Simulation summary

Formula, Case, Functional, Remark, log10 of the uptake selectivity for Mo(110) over SiO2 (ratio of rates) at 250 °C
clean molybdenum (110) versus OH-terminated amorphous SiO2 (4.1 OH/nm²), "initial uptake of TaCl5 after the inhibitor (dimethylamino)trimethylsilane (100 Pa; a layer with a one-molecule gap in each cell wherever it stays), p_precursor = 10 Pa", transition-state theory on rev-vdW-DF2//r2SCAN+rVV10 (no better than guessing on published processes), "this method missed its lab check on sticking probabilities; first steps on ideal surfaces, not a film's selectivity; one patch of a glass that a learned potential made; the slab has a lower form; this approach missed its lab check on selectivity; uptake on Mo(110) may be too high", 6.1